crystal  symmetry  functional  remark  ΔE relative to P63/mmc [meV atom⁻¹]
hafnium nitride (HfN)  F-43m, cubic  DFT-PBE  doubtful: it includes the strain energy of another functional's geometry  231.6